As2OS2 (#129); r²SCAN+D3(BJ); calculated density: 4.598 g/cc; mean nearest-neighbour (NN) spacing: 2.246 Å; length of lattice vector a: 3.577 Å; c lattice constant: 12.98 Å; mean first-shell distance at the As site: 2.322 Å
C9H3Br2NO2S (#15); r²SCAN+D3(BJ); calculated density: 2.372 g/cc; mean nearest-neighbour (NN) spacing: 1.340 Å; length of lattice vector a: 18.45 Å; b: 5.920 Å; c lattice constant: 19.08 Å; conventional unit cell angle β: 110.3 deg
Pb4SSeTe2 (#25); HSE06; calculated density: 7.920 g/cc; mean nearest-neighbour (NN) spacing: 3.062 Å
HfAgScS4 (#74); r2SCAN; calculated density: 4.995 g/cc; mean nearest-neighbour (NN) spacing: 2.515 Å; length of lattice vector a: 7.517 Å; b: 7.589 Å; c lattice constant: 10.71 Å; average nearest-neighbor distance at the 4-coordinate S site: 2.553 Å
TaAlSr2O6 (#123), P4/mmm-type order, 67% pairs of dissimilar atoms; HSE06; calculated density: 6.676 g/cc; mean nearest-neighbour (NN) spacing: 2.103 Å
BiSn2Au (#11); PBEsol; calculated density: 10.72 g/cc; mean nearest-neighbour (NN) spacing: 2.962 Å; length of lattice vector a: 4.178 Å; b: 8.524 Å; c lattice constant: 5.908 Å; conventional unit cell angle β: 108.7 deg
AlIn2N2P (Imm2); r2SCAN; calculated density: 5.249 g/cc; mean nearest-neighbour (NN) spacing: 2.060 Å; length of lattice vector a: 3.643 Å; b: 10.51 Å; c lattice constant: 5.214 Å; average nearest-neighbor distance at the 3-coordinate In site: 2.200 Å
Mn8Ir (#139); r2SCAN (remark: not the ground state; doubtful); calculated density: 10.69 g/cc; mean nearest-neighbour (NN) spacing: 2.417 Å; length of lattice vector a: 7.483 Å; c lattice constant: 3.507 Å; average nearest-neighbor distance at the 12-coordinate Mn site: 2.484 Å
CuLaOS (#129); r2SCAN; calculated density: 6.155 g/cc; mean nearest-neighbour (NN) spacing: 2.382 Å; length of lattice vector a: 3.980 Å; c lattice constant: 8.534 Å; average nearest-neighbor distance at the 4-coordinate S site: 2.405 Å [experiment: density 6.14 g/cm³ (measured density), a = 3.993, c = 8.553 Å (ZrCuSiAs type)]
KBaHgSb (P4/nmm); r2SCAN; calculated density: 5.637 g/cc; mean nearest-neighbour (NN) spacing: 3.582 Å
SnZrSe2Te2 (#164); r²SCAN+D3(BJ); calculated density: 5.909 g/cc; mean nearest-neighbour (NN) spacing: 2.815 Å; length of lattice vector a: 3.934 Å; c lattice constant: 13.07 Å; average nearest-neighbor distance at the 6-coordinate Sn site: 2.905 Å
SnAu2SrBa (#8); r2SCAN; calculated density: 8.459 g/cc; mean nearest-neighbour (NN) spacing: 3.049 Å; length of lattice vector a: 17.14 Å; b: 6.448 Å; c lattice constant: 9.379 Å; conventional unit cell angle β: 123.1 deg
Zn2GeVAs4 (#121); r2SCAN (remark: not the ground state); calculated density: 5.124 g/cc; mean nearest-neighbour (NN) spacing: 2.429 Å; length of lattice vector a: 5.684 Å; c lattice constant: 11.11 Å; average nearest-neighbor distance at the 4-coordinate V site: 2.415 Å
Ru6TiScB (#131); r2SCAN; calculated density: 9.445 g/cc; mean nearest-neighbour (NN) spacing: 2.237 Å; length of lattice vector a: 5.646 Å; c lattice constant: 7.832 Å
Sn2Os (#69); PBEsol; calculated density: 12.17 g/cc; mean nearest-neighbour (NN) spacing: 2.797 Å; length of lattice vector a: 5.685 Å; b: 9.053 Å; c lattice constant: 9.070 Å; average nearest-neighbor distance at the 10-coordinate Os site: 2.806 Å
In2AlGa3Se6 (P1), P1 order; rev-vdW-DF2; calculated density: 4.901 g/cc; mean nearest-neighbour (NN) spacing: 2.501 Å; length of lattice vector a: 7.745 Å; b: 8.606 Å; c lattice constant: 10.81 Å
HgSn2Cd2Te5 (#2), P-1-type order, 56% pairs of dissimilar atoms; PBEsol; calculated density: 7.605 g/cc; mean nearest-neighbour (NN) spacing: 3.012 Å; length of lattice vector a: 7.472 Å; b: 7.484 Å; c lattice constant: 11.40 Å
Ni2Au2TeO6 (#12); PBEsol (remark: not the ground state); calculated density: 8.329 g/cc; mean nearest-neighbour (NN) spacing: 1.996 Å; length of lattice vector a: 5.218 Å; b: 9.153 Å; c lattice constant: 6.334 Å; conventional unit cell angle β: 104.4 deg
Hg4SSe2Te (#121); r2SCAN; calculated density: 7.709 g/cc; mean nearest-neighbour (NN) spacing: 2.671 Å; length of lattice vector a: 6.230 Å; c lattice constant: 24.86 Å
In4B3P7 (#44); r2SCAN; calculated density: 4.497 g/cc; mean nearest-neighbour (NN) spacing: 2.171 Å; length of lattice vector a: 3.665 Å; b: 25.67 Å; c lattice constant: 5.562 Å; average nearest-neighbor distance at the 4-coordinate In site: 2.514 Å
NiCu2 (#164); r2SCAN; calculated density: 9.304 g/cc; mean nearest-neighbour (NN) spacing: 2.490 Å; length of lattice vector a: 2.496 Å; c lattice constant: 6.148 Å; average nearest-neighbor distance at the 12-coordinate Cu site: 2.504 Å
ScCd2CuTe4 (#5); HSE06; calculated density: 5.311 g/cc; mean nearest-neighbour (NN) spacing: 2.703 Å
Ti2WS2Se4 (#156); r²SCAN+D3(BJ); calculated density: 5.763 g/cc; mean nearest-neighbour (NN) spacing: 2.505 Å; length of lattice vector a: 3.354 Å; c lattice constant: 19.50 Å; average nearest-neighbor distance at the 6-coordinate Ti site: 2.532 Å
Pd2Ge (P63/mmc); r2SCAN; calculated density: 10.56 g/cc; mean nearest-neighbour (NN) spacing: 2.591 Å; length of lattice vector a: 4.279 Å; c lattice constant: 5.664 Å; mean first-shell distance at the Pd site: 2.800 Å [experiment: Pd2Ge (Fe2P type, P-62m): density 10.69 g/cm³ (X-ray density)]
Co6PtGe4 (P3m1); PBEsol; calculated density: 9.979 g/cc; mean nearest-neighbour (NN) spacing: 2.335 Å; length of lattice vector a: 3.938 Å; c lattice constant: 10.40 Å; average nearest-neighbor distance at the 11-coordinate Pt site: 2.652 Å
CrW4NbTiTa (#166), R-3m-type order, 0% pairs of dissimilar atoms; r2SCAN; calculated density: 14.52 g/cc; mean nearest-neighbour (NN) spacing: 2.653 Å; length of lattice vector a: 4.490 Å; c lattice constant: 43.58 Å
LiPS (#11); rev-vdW-DF2; calculated density: 2.090 g/cc; mean nearest-neighbour (NN) spacing: 2.206 Å; length of lattice vector a: 4.385 Å; b: 3.698 Å; c lattice constant: 6.885 Å; conventional unit cell angle β: 94.91 deg
Po3P2 (R-3m); r²SCAN+D3(BJ); calculated density: 8.345 g/cc; mean nearest-neighbour (NN) spacing: 2.871 Å; length of lattice vector a: 4.073 Å; c lattice constant: 28.62 Å; average nearest-neighbor distance at the 6-coordinate P site: 2.904 Å
perovskite MgKF3 (#221); PBEsol; calculated density: 3.143 g/cc; mean nearest-neighbour (NN) spacing: 2.161 Å; length of lattice vector a: 3.992 Å; average nearest-neighbor distance at the 6-coordinate Mg site: 1.996 Å [experiment: density 3.15 g/cm³ (perovskite), a = 3.989 Å (cubic perovskite)]
In5As2P2Sb (#1), P1-type order, 56% pairs of dissimilar atoms; HSE06; calculated density: 5.300 g/cc; mean nearest-neighbour (NN) spacing: 2.601 Å; length of lattice vector a: 7.475 Å; b: 7.482 Å; c lattice constant: 11.41 Å
ordered HgS0.25Se0.75 (#12); r2SCAN; calculated density: 9.612 g/cc; mean nearest-neighbour (NN) spacing: 2.811 Å; length of lattice vector a: 13.37 Å; b: 4.018 Å; c lattice constant: 6.993 Å; conventional unit cell angle β: 99.73 deg
SnNiRe (#129); r2SCAN; calculated density: 12.10 g/cc; mean nearest-neighbour (NN) spacing: 2.528 Å